Computed values

MgO (Fm3̄m), Ti at the Mg position (TiMg), charge +1, 1 unpaired electron, no free-carrier scattering
functional: PBEsol (partly with r²SCAN force constants) + T-matrix and Boltzmann transport
remark: the same calculation in r2SCAN missed its lab check on dopants that give free carriers; the defect's scattering is probably a little low; leaves out scattering by the defect's spin or reorientation; sensitive to a small gap between the defect's levels
critical defect concentration for a 10% drop in κL at 300 K: 8.1e+19 cm⁻³

4H-SiC (P6₃mc), Ni at the Si position (NiSi), 4H polytype, hexagonal (h) Si site, charge -2, 2 unpaired electrons, no free-carrier scattering, averaged over directions
functional: r²SCAN + T-matrix and Boltzmann transport
remark: this method missed its lab check on dopants that give free carriers; the defect's scattering is probably a little low; leaves out scattering by the defect's spin or reorientation
critical defect concentration for a 10% drop in κL at 300 K: 2.2e+18 cm⁻³
critical defect concentration for a 50% drop in κL at 300 K: 5.3e+19 cm⁻³

bixbyite In₂O₃ (Ia3̄), Na at the In position (NaIn), C2-symmetric In site, charge -2, no free-carrier scattering
functional: PBEsol (partly with r²SCAN force constants) + T-matrix and Boltzmann transport
remark: the same calculation in r2SCAN missed its lab check on dopants that give free carriers; the defect's scattering is probably a little low; the change in the bonds probably reaches beyond the atoms calculated
critical defect concentration for a 10% drop in κL at 300 K: 1.1e+20 cm⁻³

w-InN, Mo at the In position (MoIn), charge +3, no free-carrier scattering, averaged over directions
functional: HSE06 (partly with r²SCAN force constants) + T-matrix and Boltzmann transport
remark: the same calculation in r2SCAN missed its lab check on dopants that give free carriers; the defect's scattering is probably a little low; the change in the bonds probably reaches beyond the atoms calculated; from a small supercell, whose images affect the defect strongly
critical defect concentration for a 10% drop in κL at 300 K: 3.6e+18 cm⁻³
critical defect concentration for a 50% drop in κL at 300 K: 6.2e+19 cm⁻³

rutile SnO2 (P42/mnm), Be on Sn's site, charge -2, Be relaxed off the site, no free-carrier scattering, averaged over directions
functional: r²SCAN + T-matrix and Boltzmann transport
remark: this method missed its lab check on dopants that give free carriers; the defect's scattering is probably a little low
critical defect concentration for a 10% drop in κL at 300 K: 1.2e+19 cm⁻³
critical defect concentration for a 50% drop in κL at 300 K: 1.6e+20 cm⁻³

baddeleyite-type HfO₂, P at the O position (PO), threefold O site, charge -1, P relaxed off the site, no free-carrier scattering, averaged over directions
functional: PBEsol (partly with r²SCAN force constants) + T-matrix and Boltzmann transport
remark: the same calculation in r2SCAN missed its lab check on dopants that give free carriers; the defect's scattering is probably a little low; the host's anharmonic force constants fit less well than usual
critical defect concentration for a 10% drop in κL at 300 K: 3.2e+19 cm⁻³
critical defect concentration for a 50% drop in κL at 300 K: 5e+20 cm⁻³

zinc-blende GeSi (F4̄3m), Na at the Si position (NaSi), ordered model, neutral, 1 unpaired electron
functional: HSE06 (partly with r²SCAN force constants) + T-matrix and Boltzmann transport
remark: the same calculation in r2SCAN missed its lab check; leaves out scattering by the defect's spin or reorientation; may not be converged in the phonon mesh; the change in the bonds probably reaches beyond the atoms calculated; rough, as its spin state depends on the k-points; the real, disordered material conducts heat much less well; rough, as an atom is too loosely held to be harmonic
critical defect concentration for a 10% drop in κL at 300 K: 1.7e+18 cm⁻³
critical defect concentration for a 50% drop in κL at 300 K: 2.2e+19 cm⁻³

beta-Si3N4 (P63/m), interstitial Au, charge +1, no free-carrier scattering, averaged over directions
functional: HSE06 (partly with r²SCAN force constants) + T-matrix and Boltzmann transport
remark: the same calculation in r2SCAN missed its lab check on dopants that give free carriers; the defect's scattering is probably a little low; this method makes the pure crystal's conductivity far too high; a defect's relative effect may be much too large
critical defect concentration for a 10% drop in κL at 300 K: 5.9e+18 cm⁻³
critical defect concentration for a 50% drop in κL at 300 K: 1.5e+20 cm⁻³

zinc-blende GaAs, Sn at the As position (SnAs), charge +1, 2 unpaired electrons, no free-carrier scattering
functional: PBEsol (partly with r²SCAN force constants) + T-matrix and Boltzmann transport
remark: the same calculation in r2SCAN missed its lab check on dopants that give free carriers; the defect's scattering is probably a little low; leaves out scattering by the defect's spin or reorientation; rough, as its electronic state depends on the k-points
critical defect concentration for a 10% drop in κL at 300 K: 9.1e+18 cm⁻³
critical defect concentration for a 50% drop in κL at 300 K: 1.8e+20 cm⁻³

zinc-blende ZnTe, As at the Zn position (AsZn), charge +1, no free-carrier scattering
functional: r²SCAN + T-matrix and Boltzmann transport
remark: this method missed its lab check on dopants that give free carriers; the defect's scattering is probably a little low
critical defect concentration for a 10% drop in κL at 300 K: 4.8e+18 cm⁻³
critical defect concentration for a 50% drop in κL at 300 K: 9.3e+19 cm⁻³

ZnInGaO4 (R3m), Nb on In's site, ordered model, charge +2, no free-carrier scattering, averaged over directions
functional: r²SCAN + T-matrix and Boltzmann transport
remark: this method missed its lab check on dopants that give free carriers; the defect's scattering is probably a little low; the change in the bonds probably reaches beyond the atoms calculated; the real, disordered material conducts heat much less well
critical defect concentration for a 50% drop in κL at 300 K: 9.7e+20 cm⁻³

wurtzite ZnO (P6₃mc), Cu at the Zn position (CuZn), charge +1, 2 unpaired electrons, no free-carrier scattering, averaged over directions
functional: HSE06 (partly with r²SCAN force constants) + T-matrix and Boltzmann transport
remark: the same calculation in r2SCAN missed its lab check on dopants that give free carriers; the defect's scattering is probably a little low; leaves out scattering by the defect's spin or reorientation; the change in the bonds probably reaches beyond the atoms calculated; from a small supercell, whose images affect the defect strongly
critical defect concentration for a 10% drop in κL at 300 K: 1.8e+19 cm⁻³
critical defect concentration for a 50% drop in κL at 300 K: 2.5e+20 cm⁻³

BN (F4̄3m), Fe in an interstitial position (Feᵢ), charge +1, 1 unpaired electron, no free-carrier scattering
functional: r²SCAN + T-matrix and Boltzmann transport
remark: this method missed its lab check on dopants that give free carriers; the defect's scattering is probably a little low; leaves out scattering by the defect's spin or reorientation; rough, as an atom is too loosely held to be harmonic
critical defect concentration for a 10% drop in κL at 300 K: 1e+18 cm⁻³
critical defect concentration for a 50% drop in κL at 300 K: 1.5e+19 cm⁻³

cubic BAs, S at the As position (SAs), neutral, 1 unpaired electron
functional: HSE06 (partly with r²SCAN force constants) + T-matrix and Boltzmann transport
remark: the same calculation in r2SCAN missed its lab check; leaves out scattering by the defect's spin or reorientation; from a small supercell, whose images affect the defect strongly; the force constants are rough
critical defect concentration for a 10% drop in κL at 300 K: 6.4e+17 cm⁻³
critical defect concentration for a 50% drop in κL at 300 K: 6.4e+18 cm⁻³

β-Ga₂O₃, Al in an interstitial position (Alᵢ), charge +3, no free-carrier scattering, averaged over directions
functional: HSE06 (partly with r²SCAN force constants) + T-matrix and Boltzmann transport
remark: the same calculation in r2SCAN missed its lab check on dopants that give free carriers; the defect's scattering is probably a little low
critical defect concentration for a 10% drop in κL at 300 K: 1.9e+19 cm⁻³
critical defect concentration for a 50% drop in κL at 300 K: 3.1e+20 cm⁻³